First-principles data

DFT-HSE06 predicts that an O vacancy near the interface of monoclinic ZrO$_2$(001) on amorphous SiO$_2$ (0.5 Å from interface 2 on the monoclinic ZrO$_2$ side, 1 Si + 2 Zr neighbours) (remark: one site in one model; a metastable level; a nearby site is lower; a lower state of another sort isn't counted; this method missed its lab check; includes rebonding) has a vertical level above valence band of monoclinic ZrO2 (charge +1 to +2) of 3.38 eV, a relaxation energy after the vertical transition (charge +1 to +2) of 1.35 eV and a mass-weighted displacement ΔQ between the charge states (+2/+1) of 5.4 amu^½ Å.